Calculated properties

At the r2SCAN+rVV10 level, rhombohedral Ta₃NbMoS₁₀ (No. 160) shows a net magnetization of 0.0 μ_B/atom.
At the r2SCAN+U level, orthorhombic Ba₄CoTa₁₀O₃₀ (No. 44) shows a net magnetization of 0.1 μ_B/atom.
According to r2SCAN+rVV10, monoclinic Rb₂SrPaSe₄ (No. 10) has a net magnetization of 0.0 μ_B/atom.
According to r²SCAN, hexagonal Sc₄ZnC₂Bi (No. 187) has a net magnetization of 0.0 μ_B/atom.
At the r2SCAN+rVV10 level, triclinic C₁₀H₈ClMnN₃O₂ (No. 2) shows a net magnetization of 0.0 μ_B/atom.
According to r²SCAN, orthorhombic Eu₂Pt₃Si₅ (No. 72) has a net magnetization of 0.0 μ_B/atom.
According to r²SCAN, tetragonal LaCo₂Sb₂ (No. 139) has a net magnetization of 0.0 μ_B/atom.
According to r²SCAN, tetragonal TaFe₂Ni₉ (No. 123) has a net magnetization of 0.0 μ_B/atom.
According to r2SCAN+U, RbNp(PO4)2 (C2/m) has a net magnetization of 0.2 μ_B/atom.
At the r2SCAN+U level, Cs4Rb2ZnCoO5 (Cm) shows a net magnetization of 0.0 μ_B/atom.
According to r2SCAN+U, Cu2RhF6 (Pnnm) has a net magnetization of 0.1 μ_B/atom.
According to r²SCAN, monoclinic La₂CoGeN (No. 11) has a net magnetization of 0.3 μ_B/atom.
At the r2SCAN+U level, monoclinic BaFe(AsO₄)₂ (No. 12) shows a net magnetization of 0.0 μ_B/atom.
At the r²SCAN level, BiSc2NpO8 (Cmmm) shows a net magnetization of 0.0 μ_B/atom.
At the r²SCAN level, orthorhombic Sc₆Pd₂Zn (No. 71) shows a net magnetization of 0.0 μ_B/atom.
At the r2SCAN+U level, CsVMo2O8 (P-3m1) shows a net magnetization of 0.0 μ_B/atom.